Calculated properties

Q: What does DFT-HSE06 give for substitutional Ge on the Te site in freestanding 2H-MoTe2 monolayer (remark: such sites, shapes and spins missed their lab check)?
A: The net spin magnetic moment (q = +1) is 1 μB, the nearest-neighbour Ge–Mo distance in charge state +1 is 2.49 Å, the Bader charge of the Ge atom in charge state +1 is 0.00 e, the net spin magnetic moment (q = 0) is 0.0 μB, the nearest-neighbour Ge–Mo distance in charge state 0 is 2.49 Å and the Bader charge of the Ge atom in charge state 0 is 0.01 e.

Task: estimate the r²SCAN ΔSCF on r²SCAN+rVV10 geometries result for an N atom (in C2H6N; bonded to 2 C, and to 2 Mo of the surface) of the adsorbed product of the step SiMe3* → SiMe2* + Me* (earlier: SiMe3(NMe2) dissociates at its bond to NMe2) on clean (110) surface of molybdenum (adsorbed at an areal density of 0.89/nm²) (remark: its lab check passed, but had no case like this; the product may have lower forms).
Answer: BE(N 1s) relative to the Fermi edge with single-line experimental calibration 398.44 eV

Task: estimate the r²SCAN+rVV10 result for the clean Ag(100) surface after uptake of 18.1 Cl atoms/nm² (1.33 nm² supercell) (remark: a rebuilt layer, which a real surface needn't reach).
Answer: broken back-bond count per simulation cell 80

Q: What does harmonic transition-state theory on rev-vdW-DF2 give for the elementary step AlFI* → AlI* + F* at the Al/Ir-terminated (110) surface of IrAl (remark: this method missed its lab check on barriers)?
A: The log₁₀ of the forward rate constant kf (s⁻¹) at 200 °C is 0.9, the log₁₀ of the forward rate constant kf (s⁻¹) at 300 °C is 2.9, the log₁₀ of the forward rate constant kf (s⁻¹) at 400 °C is 4.3 and the log10 of the reverse rate constant in s⁻¹ at 300 °C, per site at unit coverages is 10.8.

Task: estimate the r²SCAN+rVV10 result for the 180° domain wall on (010) in polar orthorhombic (Pca21) ZrO2 (with the tetragonal pattern reversed and the polar layers shifted by half a cell, strained across the polar axis by +1.5% along a and 0% along b).
Answer: lav(Zr), domain interior 2.168 Å, average length of the bonds formed by Zr at the domain boundary 2.170 Å and average bond distance around Zr in the transition state of domain-wall migration 2.211 Å

Task: estimate the transition-state theory with Eckart tunneling on r²SCAN-D4//ωB97X-D3(BJ) result for the gas-phase silylation Mo((CH3)3CN)2(N(CH3)2)2 + SiH4 → Mo((CH3)3CN)2(N(CH3)2)(SiH3) + HN(CH3)2 (remark: not checked against measurements).
Answer: log10 k_HPL at 100 °C (k in cm³/molecule/s) -31.3, log10 k_HPL at 200 °C (k in cm³/molecule/s) -27.6, log10 k_HPL at 300 °C (k in cm³/molecule/s) -25.1 and log10 k_HPL at 400 °C (k in cm³/molecule/s) -23.4

Task: estimate the DFT-HSE06 result for a vacancy of La in hexagonal La2O3 (P-3m1) (charge -2, spin 1/2, about Cs symmetry, nucleus: La with 7 O at 2.29 to 2.93 Å, 4.86 Å from the atom with the most spin) (remark: this charge is never the stable one; the state is in doubt; the isotropic part lacks core polarization).
Answer: isotropic HFCC for lanthanum-139 30.7 MHz and axial component T of the ¹³⁹La A-tensor (A∥ = a_iso + 2T) 14.5 MHz

Q: What does rev-vdW-DF2//r²SCAN+rVV10 give for HfCl4 adsorbed at the bare (110) facet of InAs (undissociated, 0.64 molecules/nm²) (remark: the same calculation in r2SCAN+rVV10 missed its lab check)?
A: The adsorption energy (negative if bound) is -0.96 eV.

Task: estimate the CCSD(T)//PBE0-D3(BJ) result for the gas-phase reaction RuCp(allyl)(CO) + NH3 → RuCp(NH2)(CO) + propene (remark: not checked against measurements).
Answer: molar enthalpy of reaction, Δ_rH_m, at 298 K 98.1 kJ/mol

Task: estimate the r²SCAN+rVV10 result for a C atom (in C6H10; bonded to 3 H and C; one of 2 alike) of reacted 3-hexyne (inserted into a surface Si-N bond) on NH2/NH-terminated a-Si3N4 (4.3 NH2 nm⁻², 4.3 NH nm⁻²) (adsorbed at an areal density of 0.86/nm²) (remark: one small patch, and a learned potential made the glass; the surface is metastable, as it has a lower form; other products may be lower).
Answer: d_C-H 1.09 Å, d_C-C 1.53 Å and height h above the top non-H atom of the adsorbate-free slab 0.8 Å

Q: What does DFT-PBEsol give for adsorbed Ta cluster of size n = 5 on Ru(0001) (most stable configuration found, no reaction with the surface) (remark: the same calculation in r2SCAN+rVV10 missed its lab check)?
A: The energy gain per atom on clustering of isolated adatoms (positive if clustering is favourable) is -0.09 eV, the binding energy of one atom to the rest of the adsorbed cluster, relative to an isolated adatom (positive if bound) is -0.02 eV, the per-atom energy with the bulk metal as zero is 0.40 eV, the cluster binding energy per atom with respect to atoms in vacuum (> 0 if bound) is 8.54 eV and the fragmentation energy into adsorbed clusters of 3 and 2 atoms is -0.02 eV.

Q: What does DFT-r2SCAN give for polar orthorhombic Hf0.5Zr0.5O2 (space group 29) with cation-site Tm at 18.8% and compensating O vacancies on 4.69% of the O sublattice (fully relaxed, one Hf13Zr13Tm6O61 special quasirandom structure (SQS), single-domain, x_1 along the long axis and x_3 along P, with P referenced to fluorite) (remark: not checked against measurements; the polar phase is strongly distorted)?
A: The piezoelectric coefficient e33 is -0.37 C/m2, the piezoelectric coefficient e31 is -0.06 C/m2, the piezoelectric coefficient e32 is -0.66 C/m2, the piezoelectric coefficient e15 is 0.19 C/m2 and the piezoelectric coefficient e24 is 0.76 C/m2.

Task: estimate the PBE0-D3(BJ) result for gaseous SiI3.
Answer: Si-I bond length (central atom to ligand) 2.445 Å, IAO atomic charge at the Si centre 0.29 e and q(Si) of the central atom from Bader analysis 1.45 e

Task: estimate the rev-vdW-DF2 result for the reaction OCHC(O)O* → CHC(O)O* + O* on Cu(111) (remark: not checked against measurements).
Answer: reaction energy at infinite separation of the adsorbed species 0.97 eV

Task: estimate the harmonic transition-state theory on r²SCAN+rVV10//rev-vdW-DF2 result for the SiFI2* → SiI2* + F* step on the Si-terminated RhSi(011) slab (MnP prototype, axes b < a < c) (remark: the same calculation in rev-vdW-DF2 missed its lab check on barriers; a lower path, on which other bonds change too, may exist).
Answer: log₁₀ of the forward rate constant kf (s⁻¹) at 200 °C 6.2, log₁₀ of the forward rate constant kf (s⁻¹) at 300 °C 7.3, log₁₀ of the forward rate constant kf (s⁻¹) at 400 °C 8.1 and log10 of the reverse rate constant in s⁻¹ at 300 °C, per site at unit coverages 2.7

Q: What does PBEsol + Landauer transport give for the Ta-terminated rock-salt TaN(111) / C54 TiSi2(001) junction (listed from the bottom up, matched at 7:3 surface cells, strained by up to 0.3%, each crystal's close-packed rows turned from the last one's by 18°, with a the shortest axis and c the longest) (remark: the same calculation in r2SCAN missed its lab check on sharp joins of pure metals; an idealized interface)?
A: The RA is 2.32 fΩ m², the ⟨R⟩ for electrons incident from the bottom TaN is 83.3 %, the ⟨R⟩ from the top TiSi2 side is 47.8 % and the conductance per area from the Landauer formula is 0.2819 ×10¹⁵ S/m².

Task: estimate the HSE06-D3(BJ)//r²SCAN+rVV10 result for the etch step (*Si)2(*SiBr)SiBr + Br(g) → (*Si)(*SiBr)SiBr2 + *Si• (Br• breaking the Si-Si back bond) on Si(100)(2×1)-Br, one Br atop each dimer atom (1.18 nm² supercell) (remark: not checked against measurements; without the halogen atom's spin-orbit coupling).
Answer: initial-state adsorption energy E_ads (negative values indicate binding) -0.30 eV

Q: What does RPBE ΔSCF on r²SCAN+rVV10 geometries give for an N atom (in C2H6N; bonded to 2 C, and to Si of the surface) of reacted Sn(NMe2)4 (split into C2H6NSn (on Si and Ti), 2 × C2H6N (on Ti) and C2H6N (on Si)) on bare C54-TiSi2(001) (coverage 0.64 per nm²) (remark: not checked against measurements; the thin slab distorts; the surface is metastable, as it has a lower form; other products may be lower)?
A: The N 1s binding energy shift with respect to N bound to 2 C and one Sn in gas-phase TDMASn after adding the work function of the adsorbate-free surface is -1.15 eV.

Task: estimate the transition-state theory on optB88-vdW//r²SCAN+rVV10 result for the reaction RuCpEt(CO)2 → Ru(C5H5)(CO)2* + Et* (RuCpEt(CO)2 = dicarbonyl(cyclopentadienyl)(ethyl)ruthenium) on amorphous WO3 with 4.1 OH/nm² (model of the native oxide on W) (surface cell area 1.46 nm², p = 10 Pa) (remark: r2SCAN+rVV10 missed its lab check on sticking probabilities; from a constrained structure, not a true saddle; one patch of a glass that a learned potential made; with estimated vibrations).
Answer: log10 of the forward rate constant from the adsorbed state (s⁻¹) at 250 °C 6.0

Q: What does transition-state theory on optB88-vdW//r²SCAN+rVV10 give for the reaction Hf(OtBu)4 → Hf(OtBu)3* + OtBu* (Hf(OtBu)4 = tetrakis(tert-butoxo)hafnium) at a full inhibitor layer of ethanol (bound by EtOH → C2H5O* + ½ H2; 6.7 per nm²), less one molecule per cell, on bare tungsten(110) (surface cell area 1.48 nm², p = 10 Pa) (remark: not checked against measurements; a higher saddle may lie on the way; an inhibitor lifts off the surface, over an unknown barrier; from a constrained structure, not a true saddle; includes a rearrangement of the surface; the inhibitors move aside, over an unknown barrier; the reference layer relaxed to a lower form; with estimated vibrations)?
A: The log10 of the forward rate constant from the adsorbed state (s⁻¹) at 250 °C is -8.6.

Task: estimate the ωB97M-V//PBE0-D3(BJ) result for the gas-phase reaction ZrCl3I → ZrCl3 + I (remark: not checked against measurements).
Answer: bond dissociation enthalpy at 298 K 310.6 kJ/mol, Gibbs free energy change of the reaction at 298 K and 1 bar 271 kJ/mol, Gibbs free energy change of the reaction at 500 K and 1 bar 244 kJ/mol and Gibbs free energy change of the reaction at 700 K and 1 bar 217 kJ/mol

Task: estimate the r²SCAN+rVV10 result for wurtzite-structure ZnS with 25% of its cation sites occupied by Cd (zero external stress, random alloy modelled by one Zn36Cd12S48 SQS).
Answer: mean in-plane Born effective charge of Zn (plane normal to c) 1.96 e, average Born effective charge of Zn along the c axis 2.05 e, mean in-plane Born effective charge of Cd (plane normal to c) 2.06 e, average Born effective charge of Cd along the c axis 2.16 e, mean in-plane Born effective charge of S (plane normal to c) -1.98 e and average Born effective charge of S along the c axis -2.08 e

Task: estimate the DFT-r2SCAN result for oxygen vacancy in 2:1:2 amorphous In-Ga-Zn oxide (In:Ga:Zn cation ratio) (161-atom model no. 4, EF = E_CBM, chemical potential from ½O2) (remark: a learned potential made the glass; not checked against measurements).
Answer: formation energy of the most favorable site in the 0 charge state 2.50 eV

Task: estimate the ωB97M-V/SMD//B3LYP-D4 result for the aqueous Si–O bond-breaking reaction between H2O and Si(OH)3-OGe(OH)3 (a molecular model of the oxide of SiGe) (associative pathway in pure water, 3 extra explicit H2O) (remark: this method missed its lab check).
Answer: reactant complex (RC) electronic energy relative to infinitely separated reactants -60.9 kJ/mol, relative electronic energy of TS1 (Si–O bond forming, separated reactants = 0) -11.2 kJ/mol, electronic energy of the first intermediate (adduct) relative to the separated reactants -14.9 kJ/mol, ΔE_elec of transition state TS2 (2-fold H transfer) vs. separated reactants 13.6 kJ/mol, electronic energy of the addition intermediate Int2 relative to the separated-reactant asymptote 4.0 kJ/mol and E_elec(TS3, H transfer) − ΣE_elec(isolated reactants) 10.0 kJ/mol

Q: What does B2GP-PLYP-D3(BJ)//ωB97X-D3(BJ) give for gaseous P(vinyl) (name: vinylphosphorus)?
A: The triplet energy relative to the singlet (without ZPE) is 0.32 eV.

Q: What does rev-vdW-DF2 give for SiCl4 on clean CoSi2(111) with a Si-Co-Si trilayer termination (coverage 0.91 per nm², reacted: split into SiCl2 (on Co) and 2 × Cl (on Co and Si), 2 Si-Cl bonds opened) (remark: not checked against measurements; other products may be lower)?
A: The reactive adsorption energy relative to the gas-phase molecule (negative = exothermic) is -1.19 eV.

Q: What does PBEsol (partly with r²SCAN force constants) + T-matrix and Boltzmann transport give for a gallium atom occupying a carbon lattice site in 4H-silicon carbide (4H polytype, hexagonal carbon site, q = +2, 3 unpaired spins, without phonon-carrier scattering, defect density 1e20 cm⁻³, orientation-averaged) (remark: the same calculation in r2SCAN missed its lab check on dopants that give free carriers; the defect's scattering is probably a little low; leaves out scattering by the defect's spin or reorientation; from a small supercell, whose images affect the defect strongly)?
A: The lattice thermal conductivity at room temperature with defect scattering from force-constant changes only is 213 W/m·K.

Q: What does RPBE//r²SCAN+rVV10 give for the reaction Al* + F* + Ga(NMe2)3(g) → Al(NMe2)* + GaF(NMe2)2(g) at a top Al atom (originally bonded to 5 F) on α-AlF3(11-20) (1.39 nm² cell) (remark: not checked against measurements)?
A: The reaction energy of ligand uptake is 0.26 eV.

Q: What does DFT-r2SCAN give for a free-standing 0.66 nm thick (100) film of cobalt monosilicide (CoSi) (P213) (12 atomic planes, Co/Si-terminated top and bottom, each cut 0.87 Å above the next Co/Si plane, 300 K, J ∥ higher-σ in-plane <100> axis) (remark: not checked against measurements; magnetic here, unlike the bulk, perhaps spuriously; functionals differ widely on its moments)?
A: The width-normalized ballistic conductance at ΔEF = -0.2 eV is 3.61 G₀/nm, the width-normalized ballistic conductance at ΔEF = -0.1 eV is 3.90 G₀/nm, the width-normalized ballistic conductance at ΔEF = +0.1 eV is 2.85 G₀/nm and the width-normalized ballistic conductance at ΔEF = +0.2 eV is 2.68 G₀/nm.

Q: What does RPBE give for a chromium atom occupying a nickel lattice site in MnP-type nickel monosilicide (Pnma) (remark: not checked against measurements)?
A: The trace of the relaxation volume tensor is 3.1 Å³, the on-site magnetic moment of the solute is 0.8 μB, the difference in total spin moment between the defective and perfect supercells, M(defect) − M(perfect) is 0.8 μB, the dE_f/dε for biaxial strain in the (001) plane, tension positive is 36 meV/% and the slope of defect formation energy vs. axial tensile strain, uniaxial stress in the [100] direction is -34 meV/%.

Q: What does r²SCAN+rVV10 with HSE06 band edges give for a tin atom occupying a sulfur lattice site in tungstenite (tungsten disulphide) (P63/mmc) (chemical potentials referenced to the elemental phases) (remark: not converged with the cell's size; not checked against measurements)?
A: The ΔHf (EF = E_VBM + Eg/2) is 3.63 eV and the thermodynamically stable charge state at EF = E_VBM + Eg/2 is -1 e.

Task: estimate the LAK on r²SCAN geometries result for an O atom (bonded to 2 In and 2 Zn; 3.31 Å from the defect) at interstitial H (charge -1; as H on metal; nearest metals Ga at 1.7 Å, Zn at 2.0 Å, Zn at 2.4 Å, Zn at 2.8 Å and Zn at 3.2 Å) in non-crystalline In–Ga–Zn oxide with [In]:[Ga]:[Zn] = 2:1:3 (remark: such values missed their lab check; a learned potential made the glass; usually not the lowest form at this charge).
Answer: ¹⁷O QCC (C_Q) 3.15 MHz